Calculated properties

NiSnNb2O8 (C2/m, no. 12) by LDA → magnetization M 0.2 μB/atom
LaScNiO4 (I4mm, no. 107), 6 GPa by PBE → magnetization M 0.1 μB/atom